compound; symmetry; case; theory; remark; result
wurtzite GaN; P63mc; O on N's site next to a vacancy of Ga, charge -1, spin 1/2, about C1 symmetry, nucleus: Ga with 4 N at 1.92 to 1.95 Å, 1.93 Å from the atom with the most spin; DD-PBE0 on HSE06 geometries; -; "⁶⁹Ga quadrupolar coupling constant CQ -10.3 MHz; spin density integrated over the atom's Voronoi cell -0.002 electrons"
beta-Ga2O3; C2/m; interstitial N, charge +1, spin 1, about Cs symmetry, nucleus: Ga with 5 O at 1.91 to 2.09 Å and 1 N at 2.04 Å, 2.04 Å from the atom with the most spin, mean of 2 alike; hybrid DFT (HSE06); the sign means little, as η is near 1; "⁶⁹Ga quadrupolar coupling constant CQ 9.47 MHz; quadrupole asymmetry parameter 0.92"
monoclinic ZnGaInO4; P2/m; Pt-for-Ga substitution (Pt_Ga), Ga and Zn ordered in rows, charge +2, spin 1/2, about C1 symmetry, nucleus: Ga with 5 O at 1.85 to 2.17 Å, 3.42 Å from the atom with the most spin; r2SCAN on HSE06 geometries; -; "⁶⁹Ga quadrupolar coupling constant CQ 20.9 MHz; spin density integrated over the atom's Voronoi cell 0.008 electrons"